First-principles data

Formula	Symmetry	System	Method	Remark	Result
PbSi4CGe4	Imm2, no. 44	+3% biaxial strain in the (001) plane, other dimensions held	LDA	doubtful	DOS within ~0.2 eV of E_F 0.127 states/eV per atom
CsCl-type cobalt monoaluminide	-	-	r2SCAN	-	DOS within ~0.2 eV of E_F 0.354 states/eV per atom; ⟨v_F⟩ 3.294 10⁵ m/s
TaZrC2	Pmm2, no. 25	+1% biaxial strain in the (010) plane, other dimensions held	PBE	-	DOS within ~0.2 eV of E_F 0.686 states/eV per atom; ⟨v_F⟩ 3.095 10⁵ m/s; elastic strain energy 4.576 meV/atom; mean biaxial stress (tension positive) 5.800 GPa
NbWS3Se	-	sheet	PBE	-	DOS within ~0.2 eV of E_F 0.523 states/eV per atom; average in-plane Young's modulus of the sheet 108.8 N/m